Computed values

zincblende SiGe, P dopant on a Ge site complexed with a vacant Si site, an ordered alloy, charge -2, spin 1/2, about Cs symmetry, nucleus: Si with 4 Ge at 2.40 to 2.44 Å, 4.44 Å from the atom with the most spin, mean of 2 alike
functional: r2SCAN on HSE06 geometries
remark: rough, as it's sensitive to the k-mesh; the isotropic part lacks core polarization
isotropic hyperfine interaction with the ²⁹Si nucleus: -13.3 MHz
anisotropic part b of the silicon-29 hyperfine interaction (where A∥ = a + 2b): -1.85 MHz

m-ZrO$_2$, Mo dopant on a Zr site, spin-polarized, total moment 0 μB at charge state +2 and 1 μB at charge state +1
functional: HSE06
remark: such values missed their lab check
full width at half maximum of the emission band at 0 K for electron capture at charge +2: 0.57 eV

individual Au atom on the (0001) surface of Ru
functional: PBEsol
remark: the same calculation in r2SCAN+rVV10 missed its lab check on barriers
lowest hopping diffusion barrier: 0.116 eV

amorphous indium zinc oxide with an atomic In:Zn ratio of 5:1, O atom (bonded to 3 In and 1 Zn at 1.97 to 2.29 Å), defect-free quenched configuration #2
functional: HSE06 on r2SCAN geometries
remark: such values missed their lab check; a learned potential made the glass
C_Q(¹⁷O): 2.02 MHz

N(CH$_3$)$_2$* on Si-terminated tetragonal WSi$_2$(112), A = 1.24 nm²
functional: optB88-vdW//rev-vdW-DF2
remark: not checked against measurements; the surface itself rearranges; a forced packing, past saturation
coverage-dependent average formation energy per adsorbate, θ = 7.2 nm⁻², relative to CH$_4$, NH$_3$ and H$_2$ in the gas phase: 1.79 eV

*Al(CH$_3$)$_2$Cl → *Al(CH$_3$)Cl + *CH$_3$ on the Al-terminated (100) facet of RuAl
functional: r2SCAN+rVV10//rev-vdW-DF2
remark: this method puts whole depositions too far uphill
reaction energy relative to isolated adsorbed species, without coadsorbate interactions: 0.64 eV

Sc in place of Al paired with O in place of N at the 180° domain wall on (21-30) in wurtzite AlN, an IDB* with a kink every 2½ cells, whose step moves those kinks, charge +1, defect at (0.333, 0.667, 0) and (0.667, 0.333, 0) of the non-polar parent's cell, one defect per 82 Å² of wall
functional: r2SCAN+rVV10
remark: not checked against measurements; uncorrected for its images' field, which can attract the wall
barrier to the wall stepping through the defect in the more favorable direction: 0.375 eV
energy barrier for the domain wall to step through the defect in the harder direction: 0.377 eV
maximum cumulative energy rise as the domain wall passes the defect, easier direction: 1.300 eV
overall migration barrier of the domain wall past the defect in the harder direction: 1.308 eV

amorphous SiO2 with one OH group to six Si (modelled as Si36O75H6), one Ne atom, at one cell's lowest site, centred 2.92 Å from the nearest atom of the undisturbed glass, closest contact Ne to O 2.94 Å
functional: rev-vdW-DF2 on r2SCAN+rVV10 geometries
remark: not checked against measurements; the glass is a bond-switching model
binding energy of the dissolved species in the host (free gas as zero, negative if bound): -0.09 eV

Rh [Fm$\bar{3}$m], free-standing 1.76 nm thick (111) film, 8 layers of atoms, upper face decorated with ordered oxygen adatoms (8 nm⁻²), J ∥ [1$\bar{2}$1], T = 300 K
functional: r2SCAN
remark: not checked against measurements; magnetic here, unlike the bulk, perhaps spuriously; functionals differ widely on its moments; for the clean film: the relaxation wasn't fully converged; for the clean film: its moments are unsure
fraction of the adsorbate-free film's ballistic conductance along the same lattice direction: 0.879

the reaction MoH2Cp2(g) + 7 SiHCl3(g) → MoSi2(s) + 5 SiCl4(g) + 5 C2H2(g) + 4 H2(g) + HCl(g)
functional: ωB97M-V with measured sublimation enthalpies and rev-vdW-DF2's formation energy of the solid
remark: this method missed its lab check
enthalpy of reaction at 298 K: 8.48 eV

gaseous GeF4(OH2)⁺, doublet, in loosely held pieces, cation of: aquatetrafluorogermanium
functional: ωB97X-D3(BJ)
remark: DFT may falsely share the charge between the ion's pieces
shortest Ge–F interatomic distance: 1.673 Å
distance between Ge and O: 3.992 Å

freestanding (001)-oriented HfO$_2$ thin film 6 cation layers thick, cut from the ferroelectric orthorhombic Pca2_1 phase, unpassivated film, in-plane lattice biaxially strained by -3%, c is the polar axis, surface names follow its pre-relaxation polarization
functional: PBEsol on r2SCAN+rVV10 geometries
remark: not checked against measurements
relative energy of the identically strained bulk counterpart (unstrained monoclinic P21/c bulk taken as zero): 157.1 meV per cation

a single Ru adatom on W(110) under 1.5% of biaxial compression
functional: PBEsol
remark: not checked against measurements
lowest hopping diffusion barrier: 0.890 eV

H at an interstitial site in amorphous In-Zn oxide (In:Zn = 1:2 at. ratio), number of atoms: 156, sample index: 1
functional: HSE06
remark: a learned potential made the glass; the activation energy is too high, to judge by measurements
minimax barrier for long-range diffusion starting at the lowest-energy site, charge state +1: 1.22 eV

SiHCH2CHCH2* → SiCH2CHCH2* + H* step on the Ni-terminated δ-Ni2Si(100) slab (axes b < a < c)
functional: harmonic transition-state theory on RPBE//rev-vdW-DF2
base-10 logarithm of the forward reaction rate constant in s⁻¹ at 200 °C: 11.8
base-10 logarithm of the forward reaction rate constant in s⁻¹ at 300 °C: 12.2
base-10 logarithm of the forward reaction rate constant in s⁻¹ at 400 °C: 12.4
log10 of the backward rate constant in site⁻¹ s⁻¹ at 300 °C and unit coverages: 10.5

Hf(NMe2)4 adsorbed on hydroxylated anatase TiO2(001), with 4.7 terminal OH per nm², coverage 0.78 × 10¹⁴ cm⁻², molecular state
functional: RPBE-D3//r2SCAN+rVV10
remark: not checked against measurements; the real surface's reconstruction is left out; at best metastable, as a reacted form is lower in r2SCAN+rVV10
adsorption energy, negative when adsorption is favourable: -1.47 eV